First-principles data

An O atom (bonded to 2 Ga and 1 Zn; 2.88 Å from the defect) at interstitial H (charge +1; as a hydroxyl; nearest metals Ga at 2.5 Å, Ga at 2.6 Å, Zn at 2.6 Å, In at 2.7 Å and Ga at 2.9 Å) in a-InGaZnO4 (low density, 5.24 g/cc) was studied in r²SCAN (remark: not checked against measurements; a learned potential made the glass; without the cell's charged background, about 0.2 eV higher per unit of positive charge; with the core hole its sign may differ), where its initial-state chemical shift of the O 1s binding energy from its mean in the defect-free film equals 0.36 eV and its initial-state contribution to the O 1s binding energy shift, referenced to the same atom with no defect present equals 0.34 eV.